Simulation summary

F-43m CdTe host with iodine incorporated at 3.12% of the tellurium lattice positions (4.5×10²⁰ cm⁻³), periodically repeated neutral impurity, at the pure host's r2SCAN+rVV10 lattice constants, SOC not included | LAK on r²SCAN geometries (remark: the same calculation in HSE06 missed its lab check; the sampled k-points may miss some valleys) | Fermi energy measured from the top of the valence band 2.365 eV | absorption-edge blueshift 1.067 eV | electron optical effective mass 0.360 m0 | Drude plasma frequency 1.31 eV
c-SrTiO3:Y (Pm-3m) with Y_Sr on 12.5% of Sr sites, 2.1×10²¹ cm⁻³, neutral dopants on a regular lattice, r2SCAN cell of the dopant-free crystal, SOC off | TASK on r²SCAN geometries (remark: the same calculation in HSE06 missed its lab check; forms that distort the whole host were lower) | Fermi energy measured from the top of the valence band 3.154 eV | electron optical effective mass 0.838 m0 | Drude plasma frequency 1.86 eV
c-ZnS:Br (F-43m) with Br_S on 6.25% of S sites, 1.6×10²¹ cm⁻³, neutral dopants on a regular lattice, r2SCAN cell of the dopant-free crystal, SOC off | DFT (r2SCAN) (remark: the same calculation in HSE06 missed its lab check; the Fermi level is uncertain; the sampled k-points may miss some valleys) | Fermi energy measured from the top of the valence band 3.858 eV | absorption-edge blueshift 1.298 eV
Si3Ge in the P-4m2 structure with 1.56% substitution of Ge by Bi (1.9×10²⁰ cm⁻³), non-SOC calculation, ordered alloy host at its undoped r2SCAN lattice constants, periodic neutral impurity array | TASK on r²SCAN geometries (remark: the same calculation in HSE06 missed its lab check; the sampled k-points may miss some valleys) | Fermi energy measured from the top of the valence band 0.944 eV | electron optical effective mass 0.448 m0 | Drude plasma frequency 0.762 eV
wurtzite CdSe (P6₃mc) with an Al-for-Cd substitution of 6.25%, 1.1×10²¹ per cm³, periodically repeated neutral impurity, at the pure host's r2SCAN+rVV10 lattice constants, SOC not included | HSE06 on r²SCAN geometries (remark: this method missed its lab check; the Fermi level is uncertain) | Fermi energy measured from the top of the valence band 2.975 eV | absorption-edge blueshift 1.482 eV
GaAlAs2 in the P-4m2 structure with 6.25% substitution of Al by Si (6.8×10²⁰ cm⁻³), non-SOC calculation, ordered alloy host at its undoped r2SCAN lattice constants, periodic neutral impurity array | DFT (r2SCAN) (remark: the same calculation in HSE06 missed its lab check; the sampled k-points may miss some valleys) | Fermi energy measured from the top of the valence band 1.856 eV | absorption-edge blueshift 0.341 eV | electron optical effective mass 0.341 m0 | Drude plasma frequency 1.66 eV
SnO2:As (P42/mnm, 2.08% of Sn sites, [As] = 5.7×10²⁰ cm⁻³), neutral dopants on a regular lattice, r2SCAN cell of the dopant-free crystal, SOC off | TASK on r²SCAN geometries (remark: the same calculation in HSE06 missed its lab check) | Fermi energy measured from the top of the valence band 3.197 eV | absorption-edge blueshift 0.672 eV | electron optical effective mass 0.386 m0 | Drude plasma frequency 1.43 eV
GaSb:Ge (F-43m, [Ge] = 1.1×10²¹ cm⁻³, 6.25% of the Ga sublattice), periodically repeated neutral impurity, at the pure host's r2SCAN+rVV10 lattice constants, SOC not included | LAK on r²SCAN geometries (remark: the same calculation in HSE06 missed its lab check; the Fermi level is uncertain; the sampled k-points may miss some valleys) | Fermi energy measured from the top of the valence band 1.115 eV | absorption-edge blueshift 0.409 eV
Te-doped InN (P63mc, 1.39% of N sites substituted, 4.5×10²⁰ cm⁻³), neutral dopants on a regular lattice, r2SCAN cell of the dopant-free crystal, SOC off | LAK on r²SCAN geometries (remark: the same calculation in HSE06 missed its lab check) | Fermi energy measured from the top of the valence band 1.522 eV | absorption-edge blueshift 1.279 eV | electron optical effective mass 0.326 m0 | Drude plasma frequency 1.37 eV
α-Ga2O3 (R-3c) with a 6.25% Ta fraction on the Ga sublattice (2.6×10²¹ cm⁻³), neutral dopants on a regular lattice, r2SCAN cell of the dopant-free crystal, SOC off | HSE06 on r²SCAN geometries (remark: this method missed its lab check; dopant states pin the Fermi level, so the carrier count is an estimate) | Fermi energy measured from the top of the valence band 5.308 eV
F-43m InSb host with tellurium incorporated at 6.25% of the antimony lattice positions (9.0×10²⁰ cm⁻³), periodically repeated neutral impurity, at the pure host's r2SCAN+rVV10 lattice constants, SOC not included | LAK on r²SCAN geometries (remark: the same calculation in HSE06 missed its lab check; the sampled k-points may miss some valleys) | Fermi energy measured from the top of the valence band 1.343 eV | absorption-edge blueshift 1.067 eV | electron optical effective mass 0.215 m0 | Drude plasma frequency 2.40 eV
MgZnO2(Pmc21):Cl_O 3.12%, 1.3×10²¹ cm⁻³, ordered alloy, periodic array of neutral dopants, site beside 2 Mg and 2 Zn, at the undoped r2SCAN lattice, site symmetry m, no spin-orbit coupling | LAK on r²SCAN geometries (remark: the same calculation in HSE06 missed its lab check; another form is close in energy, and other methods may prefer it) | Fermi energy measured from the top of the valence band 3.984 eV | absorption-edge blueshift 1.142 eV | electron optical effective mass 0.511 m0 | Drude plasma frequency 1.89 eV